LAK on r2SCAN geometries predicts that an O atom (bonded to 1 In, 1 Ga and 1 Zn at 1.81 to 2.07 Å) in amorphous phase of In-Ga-Zn-O with 2:2:1 cation stoichiometry (no defects, quench #4) (remark: such values missed their lab check; a learned potential made the glass) has a C_Q(¹⁷O) of -4.56 MHz.

harmonic transition-state theory on r2SCAN+rVV10//rev-vdW-DF2 gives the elementary step AlH(CH3)2* + TiCl4* → AlH(CH3)2Cl* + TiCl3* on the Al-terminated (110) surface of γ-TiAl (remark: the same calculation in rev-vdW-DF2 missed its lab check on barriers; the slab's lower magnetic state isn't used) a lg(kf/s⁻¹) at 200 °C, site-normalised, unit coverages of 1.8, a lg(kf/s⁻¹) at 300 °C, site-normalised, unit coverages of 4.0 and a lg(kf/s⁻¹) at 400 °C, site-normalised, unit coverages of 5.5.

DFT (r2SCAN) predicts that an In atom (bonded to 4 O; to 5 O without the defect; 2.50 Å from the defect) at an O vacancy holding one H (charge +1; as H on metal; the missing O was bonded to 3 In and 1 Ga; nearest metals Ga at 1.8 Å, In at 2.4 Å, In at 2.5 Å, In at 2.5 Å and Ga at 3.6 Å) in amorphous phase of In-Ga-Zn-O with 2:1:2 cation stoichiometry (remark: not checked against measurements; a learned potential made the glass; without the cell's charged background, about 0.2 eV higher per unit of positive charge; with the core hole its sign may differ) has an initial-state indium 1s core-electron binding energy minus its mean value in the film without defects of 0.42 eV and a defect-induced initial-state shift in the In 1s binding energy of the same atom of 0.35 eV.

DFT (r2SCAN) predicts that C bound to the Al vacancy in platinum dialuminide (space group Fm-3m) (remark: not checked against measurements; a lower, broken-up form of the interstitial isn't counted) has a common logarithm of the vacancy content per matrix atom that puts half of the C in C–vacancy complexes at 100 °C of -15.3, a common logarithm of the vacancy content per matrix atom that puts half of the C in C–vacancy complexes at 400 °C of -8.9 and a common logarithm of the vacancy content per matrix atom that puts half of the C in C–vacancy complexes at 800 °C of -6.0.

RPBE//rev-vdW-DF2 gives CH2CH(a) → C2H2(a) + H(a) on the Si-terminated (110) face of Mo5Si3 (remark: the barrier may be too low, as DFT didn't follow the whole path) a reaction barrier measured from the adsorbed reactant of 0.83 eV.

HSE06 + Boltzmann transport with a constant mean free path predicts that B19 MoRh (space group Pmma) (r2SCAN structure, axes b < a < c) (remark: not checked against measurements; the lattice has imaginary phonons at 295 K in one or more functionals) has a transverse ordinary magnetoresistance Δρ/ρ0 (three-axis mean, B × mean free path = 100 T·nm) of 0.81 %, a transverse ordinary magnetoresistance Δρ/ρ0 (three-axis mean, B × mean free path = 1000 T·nm) of 19 %, an orbital Δρ∥/ρ0 averaged over three axes at Bℓ = 100 T·nm of 0.26 % and an orbital Δρ∥/ρ0 averaged over three axes at Bℓ = 1000 T·nm of 5.0 %.

r2SCAN+rVV10 predicts that wz-AlN with a cation-site Sc concentration of 16.7% ((0001) film, εxx = εyy = +1%, single SQS cell (Al40Sc8N48)) (remark: not checked against measurements) has a longitudinal sound velocity v33^D of 9.68 km s⁻¹.

r2SCAN+rVV10 gives atomic Cl adsorbed on Si(111), with one CH3 on each top Si atom (areal density of adsorbates: 0.87 nm⁻²) (remark: the gap nearly closes, so it's sensitive to the cell and method) a Q_Bader(adsorbate), net of -0.52 e, a vacuum-level change caused by the adsorbate of 1.94 eV and an unsigned net spin moment of the adsorbate by Hirshfeld population analysis of 0.40 μB.

hybrid DFT (HSE06) gives Si on Hf's site next to a vacancy of Hf in monoclinic HfO2 (space group P21/c) (charge -3, spin 1/2, about C1 symmetry, nucleus: O with 4 Hf at 2.13 to 2.24 Å, 2.75 Å from the atom with the most spin) a ¹⁷O A-tensor eigenvalue of smallest magnitude of -0.64 MHz, a ¹⁷O A-tensor eigenvalue of intermediate magnitude of -0.69 MHz, an oxygen-17 hyperfine interaction tensor eigenvalue farthest from zero of -9.86 MHz and a core-polarization contribution to the ¹⁷O isotropic hyperfine coupling constant of 2.23 MHz.

r2SCAN+rVV10 on rescaled rev-vdW-DF2 geometries gives the F_Si defect 0.6 Å beneath the Ni-terminated (100) surface of δ-Ni2Si (c > a > b cell setting, F does not stay on the site when relaxed) (remark: the same calculation in rev-vdW-DF2 missed its lab check on pure metals) a seg. energy (ref. like site at depth 3.5 Å, negative favors this site) of -2.23 eV.

rev-vdW-DF2//r2SCAN+rVV10 gives the reaction HCl(g) → HCl(surface, split or whole) on initially bare AlN(10-10) surface at HCl coverage of 3.2 nm⁻² (in-plane supercell area: 0.93 nm2) (remark: not checked against measurements) a mean reaction energy between zero coverage and this coverage of -3.30 eV and an avg. reaction energy, initial coverage 2.2 nm⁻², final coverage as stated of -3.00 eV.

r2SCAN+rVV10 gives Ga-doped layered hexagonal Al0.67Sc0.33N (16.7% of cation sites, layers held flat) (Al24Sc16Ga8N48 SQS supercell, one configuration, coherent with wurtzite (0001) at -2% biaxial strain) (remark: not checked against measurements) an a-axis length of 3.204 Å and a c-axis lattice constant of 4.703 Å.

DFT (r2SCAN) gives hcp Ti (10-11)[1-210] symmetric tilt grain boundary (remark: r2SCAN puts another bulk phase lower) a largest cavity radius, center to nearest nucleus of 2.05 Å.

r2SCAN+rVV10 predicts that the reaction N-H* + AlMe2(OiPr) → N-AlMe(OiPr)* + CH4 (first ligand exchange) on (101) face of low cristobalite (SiO2) carrying 4.9 NH2 per nm² (1.63 nm² simulation cell) (remark: the surface is metastable, as it has a lower form) has a net charge of the reacting H atom from Bader analysis of the transition state of 0.41 e, a net charge of the reacting Al atom from Bader analysis of the transition state of 2.49 e and a net charge of the reacting C atom from Bader analysis of the transition state of -0.54 e.

r2SCAN+rVV10//rev-vdW-DF2 predicts that the reaction TaH(Cp)* → Ta(Cp)* + H* on Si-terminated TaSi2(10-12) (remark: this method puts whole depositions too far uphill) has a reaction energy with each species adsorbed separately of 0.04 eV.

HSE06 on r2SCAN geometries predicts that an O atom (bonded to 2 Ga and 1 Zn; 3.32 Å from the defect) at an O vacancy holding two H (charge 0; as two H on metals; the missing O was bonded to 2 In and 1 Zn; nearest metals In at 2.1 Å, In at 2.5 Å, Zn at 2.5 Å, Zn at 2.6 Å and Zn at 3.7 Å) in underdense amorphous InGaZnO4 of density 4.75 g/cm³ (remark: such values missed their lab check; a learned potential made the glass) has a C_Q(¹⁷O) of 4.98 MHz.

r2SCAN+rVV10//rev-vdW-DF2 gives PFO(ads) on Rh(211) (remark: the same calculation in rev-vdW-DF2 missed its lab check; the slab's lower magnetic state isn't used) a formation energy referenced to gas-phase H2O, PH3, HF and H2 of -3.17 eV.

r2SCAN+rVV10 predicts that one Ni atom on free-standing monolayer 1H-MoSe2 with a vacancy of one Mo and all its six Se neighbours (remark: this method missed its lab check; includes a lasting relaxation of the sheet; the empty opening is metastable) has a −ΔE_ads at the most stable site, relative to the free atom of 5.64 eV, an energy of the Ni atom at its global minimum site, bulk Ni as reference of -0.79 eV and an energy at the most stable site relative to an adatom on the pristine sheet of -2.79 eV.

r2SCAN+rVV10 predicts that Y-doped layered hexagonal Al0.67Sc0.33N (8.33% of cation sites, layers held flat) (fully relaxed, single Al28Sc16Y4N48 SQS) has a unit-cell volume per cation site of 23.04 Å3 and an axial ratio of 1.255.

optB88-vdW//r2SCAN+rVV10 predicts that the reaction MoO2Cl2 → MoOCl2* + O* at a full inhibitor layer of aniline (bound by aniline → C6H6N* + ½ H2; 2.6 per nm²) on Mo (110), bare (1.54 nm² periodic slab model) (remark: not checked against measurements; the inhibitors move aside, over an unknown barrier) has a saddle-point energy relative to the isolated reactants of -0.57 eV, a ΔETS = ETS(with inhibitor) − ETS(without inhibitor), best site on each surface of 4.06 eV and an energy change of reaction from isolated reactants to adsorbed products of -0.68 eV.

DFT (r2SCAN) predicts that an In atom (bonded to 6 O; to 5 O without the defect; 2.89 Å from the defect) at interstitial H (charge +1; as a hydroxyl; nearest metals In at 2.4 Å, In at 2.4 Å, In at 2.8 Å, In at 2.9 Å and In at 3.3 Å) in amorphous-phase In2O3 (remark: not checked against measurements; a learned potential made the glass; without the cell's charged background, about 0.2 eV higher per unit of positive charge; with the core hole its sign may differ) has an initial-state indium 1s core-electron binding energy minus its mean value in the film without defects of 0.01 eV and a defect-induced initial-state shift in the In 1s binding energy of the same atom of -0.05 eV.

PBE0-D3(BJ)//ωB97X-D3(BJ) predicts that the reaction Si(SiH3)F3(g) → Si(SiH3)F2(g) + F(g) (remark: not checked against measurements) has a bond dissociation energy at 0 K of 6.57 eV.

scalar-relativistic PBE0 gives an isolated system of one neutral sodium atom and one neutral mercury atom (ΔE = E_pair − ΣE_atom, lowest electronic state identified) (remark: not checked against measurements) an interatomic potential at 2 Å of 2.668 eV, an interatomic potential at 2.2 Å of 1.296 eV, an interatomic potential at 2.4 Å of 0.580 eV, an interatomic potential at 2.6 Å of 0.209 eV, an interatomic potential at 2.8 Å of 0.025 eV and an interatomic potential at 3 Å of -0.060 eV.

r2SCAN-D4//ωB97X-D3(BJ) gives the gas-phase ion-pair formation e⁻ + SnH3(vinyl) → SnH3⁻ + C2H3⁺ + e⁻ (remark: not checked against measurements) a 0 K thermochemical limit for the reaction of 9.85 eV.